{"formula": "ZnAl2Te4", "sg": "I-4", "case": "at 600 K", "xc": "r2SCAN+rVV10", "heat-carrier mean free path (median) [nm]": 45, "median group velocity of heat-carrying phonons [km/s]": 1.9, "median phonon scattering time for heat-carrying modes [ps]": 21}
{"formula": "PtGe2", "sg": "Pnnm", "case": "at 600 K", "xc": "r²SCAN", "heat-carrier mean free path (median) [nm]": 31, "median group velocity of heat-carrying phonons [km/s]": 2.4, "median phonon scattering time for heat-carrying modes [ps]": 12}
{"formula": "NiAl2S4 (nickel aluminum sulfide)", "sg": "P4122, tetragonal", "case": "for T = 600 K", "xc": "r²SCAN", "heat-carrier mean free path (median) [nm]": 69, "median group velocity of heat-carrying phonons [km/s]": 4.2, "median phonon scattering time for heat-carrying modes [ps]": 14}
{"formula": "MnSnO4", "sg": "Cmmm", "case": "at 300 K", "xc": "r2SCAN+U", "heat-carrier mean free path (median) [nm]": 68, "median group velocity of heat-carrying phonons [km/s]": 4.1, "median phonon scattering time for heat-carrying modes [ps]": 16}
{"formula": "La2 O1 Se2", "sg": "P21/c, monoclinic", "case": "for T = 300 K", "xc": "r²SCAN", "heat-carrier mean free path (median) [nm]": 31, "median group velocity of heat-carrying phonons [km/s]": 2.1, "median phonon scattering time for heat-carrying modes [ps]": 13}
{"formula": "berthierite (FeSb2S4)", "sg": "Pnma", "case": "at 300 K", "xc": "r²SCAN", "heat-carrier mean free path (median) [nm]": 16, "median group velocity of heat-carrying phonons [km/s]": 1.8, "median phonon scattering time for heat-carrying modes [ps]": 9.9}
{"formula": "Hf1 N3 P1", "sg": "C2/c, monoclinic", "case": "for T = 600 K", "xc": "r²SCAN", "heat-carrier mean free path (median) [nm]": 13, "median group velocity of heat-carrying phonons [km/s]": 3.4, "median phonon scattering time for heat-carrying modes [ps]": 4.4}
{"formula": "PdNb2O6 (palladium niobium oxide)", "sg": "C2/c, monoclinic", "case": "for T = 600 K", "xc": "r²SCAN", "heat-carrier mean free path (median) [nm]": 13, "median group velocity of heat-carrying phonons [km/s]": 2.9, "median phonon scattering time for heat-carrying modes [ps]": 4.1}